Simulation summary

Sr3BiO6 (space group R-3) / r2SCAN meta-GGA / site moments (O) 0.16 μB
Y2Pd9Pt (space group P4/mmm) / r2SCAN meta-GGA / states at Fermi level with spin-orbit coupling 0.63 per eV per atom
Sc3Co8Cu (space group R3m) / r2SCAN meta-GGA / mean Bader basin volume (Sc) 10.4 Å³ / mean Bader basin volume (Co) 14.1 Å³ / mean Bader basin volume (Cu) 14.2 Å³
La8Co2Ni (space group Cm) / r2SCAN meta-GGA / electrons per atom (filled shells, Ni 3d) 8.8 / band centre from the Fermi level (filled shells, Ni 3d) -2.23 eV
CaNi2Al9 (space group P6/mmm) / r2SCAN meta-GGA / interband ε2 (0.5 eV) 65 / interband ε2 (0.75 eV) 34 / interband ε2 (1 eV) 27 / interband ε2 (1.25 eV) 30 / interband ε2 (1.5 eV) 32 / interband ε2 (2 eV) 42
Y6Cu5Ag (space group Cmmm) / r2SCAN meta-GGA / absorption of a small sphere in water (400 to 700 nm) 31 μm²/μm³ / absorption of a small sphere in water (700 to 1350 nm) 6.4 μm²/μm³
LaAgBiO (space group P4/nmm) / r2SCAN meta-GGA / mean Bader charge (La) 1.96 e / mean Bader charge (Ag) -0.02 e / mean Bader charge (Bi) -0.58 e / mean Bader charge (O) -1.36 e
LaYPd4Ge2 (space group P-6m2) / r2SCAN meta-GGA / reflectance (450 nm) 34 % / reflectance (550 nm) 31 % / reflectance (633 nm) 39 % / reflectance (650 nm) 42 %